Calculated properties

DFT-PBEsol predicts that the (11-20) surface of FeCo2Ni2 (R3m) (7.4 Å film) has a surface energy σ of 2.77 J m-2.
MACE-MPA-0 (machine-learned potential) predicts that the (110) face of BaSn₂O₃ (C2/c) (5.0 Å thin film) has a surface energy σ of 0.16 J m-2.
DFT (LDA) predicts that the (010) face of ReFeP (Pnma) (5.6 Å thin film) (remark: doubtful: it includes the strain energy of another functional's geometry) has a surface energy σ of 3.53 J m-2.
DFT-PBEsol predicts that the (010) surface of Ti2Ni2GeSi (Pmc21) (14.0 Å film) has a surface energy σ of 2.58 J m-2.
DFT-PBEsol predicts that the (100) surface of Fe4Pt4Ni (I4/mmm) (16.1 Å film) has a surface energy σ of 2.53 J m-2.
r2SCAN+D3(BJ)-ATM predicts that the (11-20) surface of BeZn3S2Se2 (R3m) (3.8 Å film) has a surface energy σ of 0.48 J m-2.
DFT-PBEsol predicts that the (10-10) surface of Y3NiIn3Sn2 (P-62m) (19.5 Å film) has a surface energy σ of 0.88 J m-2.
optPBE-vdW gives the (110) face of LaYInGa (P4mm) (5.2 Å thin film) (remark: doubtful: it includes the strain energy of another functional's geometry) a surface energy σ of 0.95 J m-2.
DFT (LDA) gives the (010) surface of FePdSb4 (P21/c) (12.7 Å film) (remark: doubtful: it includes the strain energy of another functional's geometry) a surface energy σ of 0.75 J m-2.
DFT-r2SCAN gives the (101̄0) face of BaTlSb (P6₃mc) (16.7 Å thin film) (remark: doubtful: it includes the strain energy of another functional's geometry) a surface energy σ of 0.68 J m-2.
DFT-HSE06 predicts that the (010) face of Be₂CdSe₃ (Fdd2) (17.4 Å thin film) has a surface energy σ of 0.35 J m-2.
DFT-PBEsol gives the (001) surface of Au8AgIn2 (Immm) (17.7 Å film) a surface energy σ of 1.03 J m-2.